DFT results

fcc Au, O(i)× center, 27-atom simulation cell by PBEsol (remark: doubtful) -> density of electronic states g(E) within roughly 0.4 eV on either side of the Fermi level 0.243 states/eV per atom
LuLaTe6 (Amm2), sheet, 2 layers by PBE+D3(BJ) (remark: doubtful) -> cleaving energy 0.65 J m-2
Hf2TiSnS8 (P2/m) by HSE06 -> calculated band gap 0.87 eV
ZnCdO2 (P3m1, #156), Ga(Zn) center, -0.75% biaxial strain in the (0001) plane (indexed on the ordered cell), 1 in 9 by PBEsol -> unit-cell parameter a 3.354 angstrom, c-axis length 5.696 angstrom, average nearest-neighbor distance at the 4-coordinate dopant site 1.896 angstrom, lattice volume change on a per-atom basis 0.335 %
SnCuO2 (P4mm, #99), ultrathin sheet, 2 ML by LDA -> cleaving energy 0.45 J m-2
NbP (P-6m2, #187), biaxially strained by +1.5% in the (0001) plane by PBE -> density of electronic states g(E) within roughly 0.4 eV on either side of the Fermi level 0.327 states/eV per atom
Co2CeSi2 (I4/mmm, #139) by r2SCAN -> formation energy per atom -0.69 eV per atom
Ag16Cd2Na9 (Cmmm, #65), two solute atoms near each other by PET-MAD-S 1.6 (machine-learned potential) -> pair association energy (negative favors association) 0.041 eV